DFT results

step SiH2I2* → SiHI2* + H* on O-precovered CsCl-type RuSi(110) (Ru/Si termination, 12.3 O nm⁻²), 0.97 nm² surface supercell by rev-vdW-DF2 (remark: the layer has a lower arrangement that the search missed; the surface itself rearranges; counts from the reactant's rearranged layer; the search may have missed a lower arrangement of the layer; may include a further rebuilding of the surface) → length of the breaking Si-H bond in the transition state 1.84 angstrom, magnitude of the TS imaginary frequency with the slab atoms held fixed 117 cm-1, q_ads(TS), net Bader charge -0.14 e, ZPE correction to the forward barrier -0.06 eV
surface reaction SiHN(C(CH3)(NCH3))(CH3)(ads) → SiN(C(CH3)(NCH3))(CH3)(ads) + H(ads) on CoSi2(110) (Co/Si termination) by rev-vdW-DF2 → length of the breaking Si-H bond in the transition state 2.08 angstrom, magnitude of the TS imaginary frequency with the slab atoms held fixed 523 cm-1, q_ads(TS), net Bader charge -1.09 e, ZPE correction to the forward barrier -0.09 eV
surface reaction Si2H6* → SiH3SiH2* + H* over CoSi(100) (Co/Si termination) at an iPr-amd coverage of 1.3 per nm², 1.56 nm² cell, iPr-amd: N,N'-diisopropylacetamidinate by rev-vdW-DF2 → length of the breaking Si-H bond in the transition state 3.14 angstrom, magnitude of the TS imaginary frequency with the slab atoms held fixed 159 cm-1, q_ads(TS), net Bader charge -0.46 e, ZPE correction to the forward barrier -0.06 eV
SiH2I2(ads) → SiHI2(ads) + H(ads) on MoSi2(112) (tetragonal, Si termination, Cl precoverage 8.1 nm⁻²), 1.24 nm² surface supercell by rev-vdW-DF2 (remark: the layer has a lower arrangement that the search missed; the surface itself rearranges; the layer rearranges into a higher form than its reference, and a lower one may exist; may include a further rebuilding of the surface) → length of the breaking Si-H bond in the transition state 1.71 angstrom, magnitude of the TS imaginary frequency with the slab atoms held fixed 53 cm-1, q_ads(TS), net Bader charge -0.19 e, ZPE correction to the forward barrier -0.07 eV
SiH2Cl2* → SiHCl2* + H* on the Ni-terminated (100) surface of δ-Ni2Si (b < a < c setting) with 2.9 PF3/nm² preadsorbed, 1.05 nm² surface supercell by rev-vdW-DF2 (remark: the layer rearranges into a higher form than its reference, and a lower one may exist) → length of the breaking Si-H bond in the transition state 2.10 angstrom, magnitude of the TS imaginary frequency with the slab atoms held fixed 440 cm-1, q_ads(TS), net Bader charge -0.05 e, ZPE correction to the forward barrier -0.04 eV
the reaction Si2H6* + F* → SiH3SiH2* + HF* on Si/Ti-terminated C54-TiSi2(131) (axes a < b < c) by rev-vdW-DF2 → length of the breaking Si-H bond in the transition state 2.20 angstrom, H-F separation at the saddle point for the nascent bond 1.13 angstrom, magnitude of the TS imaginary frequency with the slab atoms held fixed 509 cm-1, q_ads(TS), net Bader charge -0.99 e, ZPE correction to the forward barrier -0.06 eV
dissociation of adsorbed Si2H6 into adsorbed SiH3SiH2 and H on the F-covered, Si-terminated Mo3Si(110) surface (17.7 F nm⁻²), 1.35 nm² surface supercell by rev-vdW-DF2 (remark: the surface itself rearranges; the layer rearranges into a higher form than its reference, and a lower one may exist) → length of the breaking Si-H bond in the transition state 2.47 angstrom, magnitude of the TS imaginary frequency with the slab atoms held fixed 561 cm-1, q_ads(TS), net Bader charge -0.09 e, ZPE correction to the forward barrier 0.00 eV
splitting of Si2H6* into SiH3SiH2* and H* on Si-terminated RhSi(011) in the MnP structure type, indexed with b < a < c, precovered by 12.6 Si per square nanometre, 1.58 nm² surface supercell by rev-vdW-DF2 (remark: the search may have missed a lower arrangement of the layer) → length of the breaking Si-H bond in the transition state 1.68 angstrom, magnitude of the TS imaginary frequency with the slab atoms held fixed 222 cm-1, q_ads(TS), net Bader charge -0.20 e, ZPE correction to the forward barrier -0.07 eV
reaction Si3H8* → SiH3SiHSiH3* + H* on Si-terminated IrSi(011) (axes b < a < c) precovered with 4.4 PF3 per nm², 1.57 nm² surface supercell by rev-vdW-DF2 → length of the breaking Si-H bond in the transition state 1.90 angstrom, magnitude of the TS imaginary frequency with the slab atoms held fixed 155 cm-1, q_ads(TS), net Bader charge -0.20 e, ZPE correction to the forward barrier 0.02 eV
SiH4* decomposition to SiH3* and H* on the (10-15) face of ruthenium carrying 1.8 acetylacetonate groups per square nanometer, 1.69 nm² cell, acac: acetylacetonate by rev-vdW-DF2 → length of the breaking Si-H bond in the transition state 2.00 angstrom, magnitude of the TS imaginary frequency with the slab atoms held fixed 177 cm-1, q_ads(TS), net Bader charge 0.13 e, ZPE correction to the forward barrier -0.02 eV